First-principles data

* monoclinic ZrO$_2$, (Ta$_{Zr}$–V$_{O}$) defect complex, charge 0, spin 1/2, on the O site with 4 Zr at a mean 2.21 Å, about C1 symmetry, nucleus: O with 1 Ta at 2.04 Å and 2 Zr at 2.07 to 2.15 Å, 2.04 Å from the atom with the most spin: r²SCAN on HSE06 geometries (remark: in a test radical the isotropic part was over 25% off the all-electron value) isotropic hyperfine interaction with the oxygen-17 nucleus -4.29 MHz, axial component of the ¹⁷O hyperfine tensor, (A∥ − A$_{iso}$)/2 -4.18 MHz
* θ-Al$_2$O$_3$ (space group C2/m, No. 12), (N$_{O}$–N$_{O}$) defect complex, charge -1, spin 1/2, on the O site with 3 Al at a mean 1.79 Å and the O site with 3 Al at a mean 1.79 Å, about C2h symmetry, nucleus: O with 3 Al at 1.74 to 1.87 Å, 2.94 Å from the atom with the most spin, mean of 4 alike: DD-PBE0 on HSE06 geometries (remark: this charge is never the stable one) isotropic hyperfine interaction with the oxygen-17 nucleus 0.88 MHz, axial component of the ¹⁷O hyperfine tensor, (A∥ − A$_{iso}$)/2 -0.13 MHz, nuclear quadrupole coupling constant of ¹⁷O 3.92 MHz, Voronoi spin population of the atom -0.001 electrons
* baddeleyite-type HfO$_2$, (Mg$_{Hf}$–S$_{O}$) defect complex, charge +1, spin 1/2, on the O site with 3 Hf at a mean 2.08 Å, about C1 symmetry, nucleus: O with 3 Hf at 2.10 to 2.18 Å and 1 Mg at 2.13 Å, 2.92 Å from the atom with the most spin: PBEsol on HSE06 geometries (remark: this charge is never the stable one) isotropic hyperfine interaction with the oxygen-17 nucleus -6.89 MHz, axial component of the ¹⁷O hyperfine tensor, (A∥ − A$_{iso}$)/2 -3.84 MHz, Voronoi spin population of the atom 0.025 electrons
* hexagonal La$_2$O$_3$, (Hf$_{La}$–Y$_{La}$) defect complex, charge 0, spin 1/2, about C1 symmetry, nucleus: O with 1 Y at 2.22 Å and 3 La at 2.34 to 2.38 Å, 4.45 Å from the atom with the most spin, mean of 2 alike: PBEsol on HSE06 geometries isotropic hyperfine interaction with the oxygen-17 nucleus -0.95 MHz, axial component of the ¹⁷O hyperfine tensor, (A∥ − A$_{iso}$)/2 -2.97 MHz, nuclear quadrupole coupling constant of ¹⁷O 0.57 MHz, Voronoi spin population of the atom 0.055 electrons
* quartz (SiO$_2$) (space group P3$_2$21, No. 154), (Zr$_{Si}$–Na$_{i}$) defect complex, charge 0, spin 1/2, about C1 symmetry, nucleus: O with 2 Si at 1.62 to 1.63 Å, 3.32 Å from the atom with the most spin: DD-PBE0 on HSE06 geometries (remark: this charge is never the stable one) isotropic hyperfine interaction with the oxygen-17 nucleus -7.57 MHz, axial component of the ¹⁷O hyperfine tensor, (A∥ − A$_{iso}$)/2 -1.28 MHz, nuclear quadrupole coupling constant of ¹⁷O -5.49 MHz, Voronoi spin population of the atom 0.019 electrons
* cubic MgO (space group Fm$\bar{3}$m, No. 225), (Li$_{Mg}$–N$_{O}$) defect complex, charge -1, spin 1/2, about C4v symmetry, nucleus: O with 6 Mg at 2.07 to 2.13 Å, 3.01 Å from the atom with the most spin, mean of 4 alike: HSE06 isotropic hyperfine interaction with the oxygen-17 nucleus 1.75 MHz, axial component of the ¹⁷O hyperfine tensor, (A∥ − A$_{iso}$)/2 -0.14 MHz, nuclear quadrupole coupling constant of ¹⁷O 0.34 MHz, EFG asymmetry parameter η 0.06, Voronoi spin population of the atom -0.002 electrons, p-projected spin magnetization within the atom's PAW sphere -0.001 electrons
* ordered Hf$_{0.5}$Zr$_{0.5}$O$_2$ (space group Pc, No. 7), (Sr$_{Hf}$–V$_{O}$) defect complex, polar orthorhombic phase, Hf and Zr in alternate (001) planes, charge -1, spin 1/2, on the O site with 2 Hf and 1 Zr at a mean 2.11 Å, about C1 symmetry, nucleus: O with 2 Hf at 2.04 to 2.26 Å and 2 Zr at 2.15 to 2.27 Å, 5.48 Å from the atom with the most spin: PBEsol on HSE06 geometries isotropic hyperfine interaction with the oxygen-17 nucleus -9.22 MHz, axial component of the ¹⁷O hyperfine tensor, (A∥ − A$_{iso}$)/2 -1.43 MHz, nuclear quadrupole coupling constant of ¹⁷O -0.95 MHz, Voronoi spin population of the atom 0.010 electrons
* tetragonal HfSiO$_4$ (space group I4$_1$/amd, No. 141), Fe$_{Hf}$ center, charge -2, spin 2, about D2d symmetry, nucleus: O with 1 Si at 1.60 Å and 1 Hf at 2.03 Å, 2.39 Å from the atom with the most spin, mean of 4 alike: DD-PBE0 on HSE06 geometries isotropic hyperfine interaction with the oxygen-17 nucleus -5.27 MHz, axial component of the ¹⁷O hyperfine tensor, (A∥ − A$_{iso}$)/2 -1.46 MHz, nuclear quadrupole coupling constant of ¹⁷O -3.41 MHz, Voronoi spin population of the atom 0.025 electrons
* monoclinic Ga$_2$O$_3$, (N$_{O}$–Zn$_{Ga}$) defect complex, charge +3, spin 1/2, on the Ga site with 4 O at a mean 1.84 Å and the O site with 3 Ga at a mean 1.91 Å, about Cs symmetry, nucleus: O with 1 Zn at 1.92 Å and 3 Ga at 1.94 to 2.00 Å, 2.6 Å from the atom with the most spin: PBEsol on HSE06 geometries isotropic hyperfine interaction with the oxygen-17 nucleus -1.39 MHz, axial component of the ¹⁷O hyperfine tensor, (A∥ − A$_{iso}$)/2 -5.12 MHz, nuclear quadrupole coupling constant of ¹⁷O -1.61 MHz, Voronoi spin population of the atom 0.030 electrons
* C-type Y$_2$O$_3$, (Ca$_{Y}$–V$_{O}$) defect complex, charge 0, spin 1/2, on the Y site with 6 O at a mean 2.28 Å, about C1 symmetry, nucleus: O with 4 Y at 2.25 to 2.32 Å, 4.54 Å from the atom with the most spin: DD-PBE0 on HSE06 geometries isotropic hyperfine interaction with the oxygen-17 nucleus -9.49 MHz, axial component of the ¹⁷O hyperfine tensor, (A∥ − A$_{iso}$)/2 -2.42 MHz, nuclear quadrupole coupling constant of ¹⁷O 0.55 MHz, Voronoi spin population of the atom 0.037 electrons
* tetragonal GeO$_2$, Os$_{Ge}$ center, charge 0, spin 1, about D2h symmetry, nucleus: O with 2 Ge at 1.86 to 1.89 Å and 1 Os at 1.97 Å, 1.97 Å from the atom with the most spin, mean of 4 alike: r²SCAN on HSE06 geometries (remark: in a test radical the isotropic part was over 25% off the all-electron value) isotropic hyperfine interaction with the oxygen-17 nucleus -5.84 MHz, axial component of the ¹⁷O hyperfine tensor, (A∥ − A$_{iso}$)/2 -7.04 MHz
* rutile SnO$_2$, Cd$_{Sn}$ center, charge 0, spin 1, about D2h symmetry, nucleus: O with 2 Sn at 2.04 to 2.05 Å and 1 Cd at 2.15 Å, with the most spin, mean of 4 alike: HSE06 isotropic hyperfine interaction with the oxygen-17 nucleus -20.5 MHz, axial component of the ¹⁷O hyperfine tensor, (A∥ − A$_{iso}$)/2 -22.0 MHz, nuclear quadrupole coupling constant of ¹⁷O 8.57 MHz, EFG asymmetry parameter η 0.41, Voronoi spin population of the atom 0.267 electrons, s-projected spin magnetization within the atom's PAW sphere 0.007 electrons
* B4 ZnO, Mn$_{Zn}$ center, charge 0, spin 5/2, about C3v symmetry, nucleus: O with 4 Zn at 1.97 to 1.99 Å, 3.21 Å from the atom with the most spin: PBEsol on HSE06 geometries isotropic hyperfine interaction with the oxygen-17 nucleus -0.96 MHz, axial component of the ¹⁷O hyperfine tensor, (A∥ − A$_{iso}$)/2 -0.39 MHz, nuclear quadrupole coupling constant of ¹⁷O 0.17 MHz, Voronoi spin population of the atom 0.007 electrons
* anatase TiO2 (space group I41/amd), Co on Ti's site, charge -2, spin 3/2, about C2 symmetry, nucleus: O with 2 Ti at 1.86 to 1.87 Å and 1 Co at 2.13 Å, 2.13 Å from the atom with the most spin, mean of 2 alike: HSE06 isotropic hyperfine interaction with the oxygen-17 nucleus -11.2 MHz, axial component of the ¹⁷O hyperfine tensor, (A∥ − A$_{iso}$)/2 -2.52 MHz, nuclear quadrupole coupling constant of ¹⁷O 1.35 MHz, EFG asymmetry parameter η 0.45, Voronoi spin population of the atom 0.043 electrons, s-projected spin magnetization within the atom's PAW sphere 0.004 electrons